Calculated properties

Sc8P3NS4 [#166] by r2SCAN meta-GGA -> nearest neighbours (Sc–N) 2.38 Å, nearest neighbours (Sc–P) 2.56 Å, nearest neighbours (Sc–S) 2.62 Å
Na3Ca2RuO6 [C2/m] by r2SCAN meta-GGA -> largest spin moment within a sphere 1.65 μB
PaIrSn [#216] by HSE06 hybrid DFT -> calculated least direct gap 1.07 eV, calculated band gap with spin-orbit coupling 0.66 eV, calculated least direct gap with spin-orbit coupling 0.95 eV
TiVCr [#107] by r2SCAN meta-GGA -> formation energy 0.05 eV per atom